1. ordered W₀.₅Mo₀.₅N (#25), ε_[100] = -1.5%, uniaxial: PET-OMAD-S (machine-learned potential) atomic volume 9.9 Å^3/atom
2. L10 PtZn, biaxially strained by -3.6% in the (001) plane, cell otherwise fixed: MS2 mean density of states in a window of roughly ±0.2 eV centred on EF 0.221 states/eV per atom, mean Fermi velocity ⟨vF⟩ 11.82 10⁵ m/s
3. CdHgBe2S4 (P3m1), -1.5% uniaxial strain along [0001]: PET-OMat-S (machine-learned potential) strain-induced change in total energy 1.835 meV per atom, uniaxial normal stress (compression negative) -1.894 GPa
4. ordered Si₀.₅Ge₀.₅ (#166): PBE atomic volume 22.0 Å^3/atom